DFT results

Within PBEsol, Na2TeO3 (Pma2) (+1.5% uniaxial strain along [100], other dimensions held) is found to have an average nearest-neighbor distance ⟨d_NN⟩ of 2.045 Å, a shortest Na–neighbor distance in the first coordination shell of 2.318 Å and a largest Na–ligand distance in the first coordination shell of 2.530 Å. Within PBEsol, a 2D slab of SnHfS2Se2 (constrained to the TiSnS2Se2 lattice) is found to have an average nearest-neighbor distance ⟨d_NN⟩ of 2.576 Å, a thickness between the outermost atoms of 3.324 Å and a mean distance d_avg of the 6 nearest atoms from the Hf site of 2.572 Å. A 2D slab of GaTe was studied in PBEsol, where its average nearest-neighbor distance ⟨d_NN⟩ equals 2.544 Å, its thickness between the outermost atoms equals 4.970 Å, its length of lattice vector a equals 4.052 Å and its mean distance d_avg of the 3 nearest atoms from the Te site equals 2.663 Å. Within PBEsol, AlInP2 (R3m, no. 160) (constrained to the GaAlP2 lattice) is found to have an average nearest-neighbor distance ⟨d_NN⟩ of 2.319 Å and a mean distance d_avg of the 4 nearest atoms from the In site of 2.423 Å. Sn4SSe7 (P3m1, no. 156) (constrained to the Mo4SSe7 lattice) was studied in PBE+D3(BJ), where its average nearest-neighbor distance ⟨d_NN⟩ equals 2.737 Å and its mean distance d_avg of the 6 nearest atoms from the Sn site equals 2.829 Å. NdOBr (Cmme, no. 67) ([100] axis strained by +1.5%, remaining dimensions unchanged) was studied in PBEsol, where its average nearest-neighbor distance ⟨d_NN⟩ equals 2.605 Å, its shortest O–neighbor distance in the first coordination shell equals 2.318 Å and its largest O–ligand distance in the first coordination shell equals 2.318 Å. TiZrMgO5 (Amm2, no. 38) ([100]–[010] shear strain: +1.5%) was studied in r2SCAN, where its average nearest-neighbor distance ⟨d_NN⟩ equals 1.961 Å, its shortest Ti–neighbor distance in the first coordination shell equals 1.808 Å and its largest Ti–ligand distance in the first coordination shell equals 2.172 Å. Within PBE, a 2D slab of ReNbS4 is found to have an average nearest-neighbor distance ⟨d_NN⟩ of 2.410 Å, a thickness between the outermost atoms of 3.197 Å, a length of lattice vector a of 3.210 Å, a unit cell dimension b of 5.565 Å and a mean distance d_avg of the 6 nearest atoms from the Nb site of 2.461 Å.